crystal, theory, remark, ΔE_rxn (species adsorbed separately) [eV]
MoF5* + H* → MoF4* + HF* on the Si-terminated (10-11) surface of hexagonal MoSi2, r2SCAN+rVV10//rev-vdW-DF2, this method puts whole depositions too far uphill; the surface itself rearranges, 1.28
the reaction SiCH3* → CH3* + Si* on Mo(110), r2SCAN+rVV10//rev-vdW-DF2, not checked against measurements, -0.04